Simulation summary

Gd1 Lu1 S3 in No. 63 | r2SCAN meta-GGA | mean Bader basin volume (Gd): 16.7 Å³ | mean Bader basin volume (Lu): 13.5 Å³ | mean Bader basin volume (S): 27.1 Å³
Au3 Ca2 Sn1 in No. 25 | r2SCAN meta-GGA | mean Bader basin volume (Ca): 13.8 Å³ | mean Bader basin volume (Au): 28.1 Å³ | mean Bader basin volume (Sn): 27.7 Å³
K4Np3PuSe8 in R-3m | r2SCAN+rVV10 | mean Bader basin volume (K): 21.5 Å³ | mean Bader basin volume (Np): 22.3 Å³ | mean Bader basin volume (Pu): 22.0 Å³ | mean Bader basin volume (Se): 38.5 Å³
Mn1 Ni5 Pt2 in No. 55 | r2SCAN meta-GGA | mean Bader basin volume (Mn): 9.8 Å³ | mean Bader basin volume (Ni): 10.7 Å³ | mean Bader basin volume (Pt): 17.4 Å³
C11H18N4O2S2 in P-1 | r2SCAN+rVV10 | mean Bader basin volume (C): 7.9 Å³ | mean Bader basin volume (H): 6.0 Å³ | mean Bader basin volume (O): 15.3 Å³ | mean Bader basin volume (N): 10.1 Å³ | mean Bader basin volume (S): 26.1 Å³
Br2 Cs2 I4 Sn1 in No. 12 | r2SCAN+rVV10 | mean Bader basin volume (Cs): 39.3 Å³ | mean Bader basin volume (Sn): 16.7 Å³ | mean Bader basin volume (I): 48.0 Å³ | mean Bader basin volume (Br): 39.8 Å³
Sr2NBr in R-3m | r2SCAN meta-GGA | mean Bader basin volume (Sr): 19.2 Å³ | mean Bader basin volume (N): 23.2 Å³ | mean Bader basin volume (Br): 36.5 Å³
Cu1 Mg3 Pt4 in No. 123 | r2SCAN meta-GGA | mean Bader basin volume (Mg): 5.0 Å³ | mean Bader basin volume (Pt): 23.1 Å³ | mean Bader basin volume (Cu): 11.5 Å³
C11H12O2S2 in No. 4 | r2SCAN+rVV10 | mean Bader basin volume (C): 10.7 Å³ | mean Bader basin volume (H): 6.3 Å³ | mean Bader basin volume (O): 17.7 Å³ | mean Bader basin volume (S): 16.2 Å³
C10H9Cl4N3Pt in No. 11 | r2SCAN+rVV10 | mean Bader basin volume (Pt): 13.6 Å³ | mean Bader basin volume (C): 9.8 Å³ | mean Bader basin volume (N): 12.0 Å³ | mean Bader basin volume (H): 5.4 Å³ | mean Bader basin volume (Cl): 29.9 Å³
Ge3 Na4 O12 Zr2 in No. 167 | r2SCAN meta-GGA | mean Bader basin volume (Na): 9.4 Å³ | mean Bader basin volume (Zr): 10.1 Å³ | mean Bader basin volume (Ge): 8.1 Å³ | mean Bader basin volume (O): 17.4 Å³
Cl1 K2 O2 in No. 139 | r2SCAN meta-GGA | mean Bader basin volume (K): 19.7 Å³ | mean Bader basin volume (Cl): 32.3 Å³ | mean Bader basin volume (O): 15.2 Å³
B4 O14 Pb8 in No. 41 | r2SCAN meta-GGA | mean Bader basin volume (Pb): 25.5 Å³ | mean Bader basin volume (B): 1.6 Å³ | mean Bader basin volume (O): 15.4 Å³
Sr2Zn4AlSn3 in P-4m2 | r2SCAN meta-GGA | mean Bader basin volume (Sr): 20.1 Å³ | mean Bader basin volume (Zn): 20.0 Å³ | mean Bader basin volume (Al): 20.2 Å³ | mean Bader basin volume (Sn): 30.5 Å³
V1 Zn15 in No. 187 | r2SCAN meta-GGA | mean Bader basin volume (V): 12.2 Å³ | mean Bader basin volume (Zn): 14.3 Å³
Cd1 Cl9 Cs3 Cu2 in No. 12 | r2SCAN+U+rVV10 | mean Bader basin volume (Cs): 34.2 Å³ | mean Bader basin volume (Cu): 11.2 Å³ | mean Bader basin volume (Cd): 15.7 Å³ | mean Bader basin volume (Cl): 27.8 Å³
Al3 C3 Mo2 Sc4 in No. 15 | r2SCAN meta-GGA | mean Bader basin volume (Sc): 10.6 Å³ | mean Bader basin volume (Mo): 16.8 Å³ | mean Bader basin volume (Al): 23.4 Å³ | mean Bader basin volume (C): 13.3 Å³
Ac2 N4 W1 in No. 12 | r2SCAN meta-GGA | mean Bader basin volume (Ac): 22.2 Å³ | mean Bader basin volume (W): 12.5 Å³ | mean Bader basin volume (N): 16.2 Å³
Pd2 Sb2 Sr1 Zr1 in No. 164 | r2SCAN meta-GGA | mean Bader basin volume (Sr): 20.5 Å³ | mean Bader basin volume (Zr): 14.6 Å³ | mean Bader basin volume (Pd): 21.9 Å³ | mean Bader basin volume (Sb): 31.5 Å³
Pd9Ga2Sn in P4/mmm | r2SCAN meta-GGA | mean Bader basin volume (Pd): 15.8 Å³ | mean Bader basin volume (Ga): 12.0 Å³ | mean Bader basin volume (Sn): 15.3 Å³
perovskite DyVO3 | r2SCAN+U | mean Bader basin volume (Dy): 12.9 Å³ | mean Bader basin volume (V): 7.7 Å³ | mean Bader basin volume (O): 11.9 Å³
Pt3Sn2Ge2 in C2/m | r2SCAN meta-GGA | mean Bader basin volume (Pt): 21.9 Å³ | mean Bader basin volume (Sn): 21.6 Å³ | mean Bader basin volume (Ge): 15.5 Å³
Mn2 Pd8 Ta1 in No. 12 | r2SCAN meta-GGA | mean Bader basin volume (Ta): 12.8 Å³ | mean Bader basin volume (Mn): 11.3 Å³ | mean Bader basin volume (Pd): 16.2 Å³
Bi1 Mg3 Rh1 in No. 6 | r2SCAN meta-GGA | mean Bader basin volume (Mg): 9.6 Å³ | mean Bader basin volume (Rh): 35.9 Å³ | mean Bader basin volume (Bi): 41.6 Å³
Ag5Au in P4/mmm | r2SCAN meta-GGA | mean Bader basin volume (Ag): 17.0 Å³ | mean Bader basin volume (Au): 19.0 Å³
B2 Ga1 Ir5 Mg2 in No. 127 | r2SCAN meta-GGA | mean Bader basin volume (Mg): 5.1 Å³ | mean Bader basin volume (Ir): 19.2 Å³ | mean Bader basin volume (Ga): 10.2 Å³ | mean Bader basin volume (B): 6.3 Å³
Ag1 Mn2 S4 in No. 10 | r2SCAN meta-GGA | mean Bader basin volume (Ag): 18.5 Å³ | mean Bader basin volume (Mn): 9.6 Å³ | mean Bader basin volume (S): 24.0 Å³
Ga3 Pt2 Sn1 Sr2 in No. 8 | r2SCAN meta-GGA | mean Bader basin volume (Sr): 19.5 Å³ | mean Bader basin volume (Pt): 26.5 Å³ | mean Bader basin volume (Ga): 20.3 Å³ | mean Bader basin volume (Sn): 26.8 Å³
Ir2 O12 Sr6 Zn1 in No. 12 | r2SCAN meta-GGA | mean Bader basin volume (Sr): 16.6 Å³ | mean Bader basin volume (Zn): 8.0 Å³ | mean Bader basin volume (Ir): 10.8 Å³ | mean Bader basin volume (O): 13.6 Å³
Ag4 Ge2 Sc3 in No. 189 | r2SCAN meta-GGA | mean Bader basin volume (Sc): 12.0 Å³ | mean Bader basin volume (Ag): 21.0 Å³ | mean Bader basin volume (Ge): 24.4 Å³
Cl6 Cs2 Li1 Tl1 in No. 225 | r2SCAN+rVV10 | mean Bader basin volume (Cs): 35.8 Å³ | mean Bader basin volume (Li): 3.8 Å³ | mean Bader basin volume (Tl): 17.2 Å³ | mean Bader basin volume (Cl): 30.5 Å³
Al1 Ba2 Bi2 in No. 72 | r2SCAN+rVV10 | mean Bader basin volume (Ba): 32.1 Å³ | mean Bader basin volume (Al): 17.6 Å³ | mean Bader basin volume (Bi): 54.5 Å³